Simulation summary

Q: What does LDA give for a sheet of WSTe in R3m (2 layers)?
A: The cleavage energy is 0.49 J/m2.

Task: estimate the PBE+D3(BJ) result for an isolated sheet of Mo2TeS3 in Cm (1 layer thick) (remark: doubtful).
Answer: ionization energy 5.03 eV

Task: estimate the LDA result for a (100)-oriented surface of titanium(IV) oxide(B) (17.6-Å-thick slab) (remark: doubtful: it includes the strain energy of another functional's geometry).
Answer: surface energy 0.99 J/m2
In experiments on TiO2 (rutile, P42/mnm), the mean surface energy is 2.2 J/m² (surface enthalpy).

Q: What does GGA-PBE give for iridium ditelluride(10-10) surface in P-3m1 (6.8-Å-thick slab)?
A: The mean distance to the nearest neighbour is 2.609 Å, the distance between the film's outermost nuclei is 5.287 Å and the shortest distance between two atoms is 2.585 Å.

Task: estimate the GGA-PBEsol result for hafnium titanate(100) surface in C2/m (15.1-Å-thick slab).
Answer: surface energy 1.05 J/m2

Task: estimate the GGA-PBEsol result for MgPbO2 in P4/nmm.
Answer: volume 18.0 Å³/atom

Task: estimate the LDA result for SnSi3(11-20) surface in R3m (d_slab = 6.1 Å, hydrogen termination) (remark: doubtful: it includes the strain energy of another functional's geometry).
Answer: surface energy relative to the bulk and H2 molecules 0.096 J/m²

Task: estimate the GGA-PBE result for In2PAs in P-4m2.
Answer: volume 28.0 Å³/atom